{"formula": "gaseous AgH", "case": "name: silver monohydride", "xc": "ωB97X-D3(BJ)", "Ag-H distance [Å]": 1.628}